With r2SCAN, we obtain for Mg6IrPt5 (P2/m, monoclinic) an absorption of a small sphere in water (400 to 700 nm) of 19 μm²/μm³ and an absorption of a small sphere in water (700 to 1350 nm) of 3.9 μm²/μm³.
Calculations on C2H7N9O3 (P-1) with r²SCAN+rVV10 yield a mean Bader charge (C) of 1.10 e, a mean Bader charge (H) of 0.58 e, a mean Bader charge (O) of -0.88 e and a mean Bader charge (N) of -0.40 e.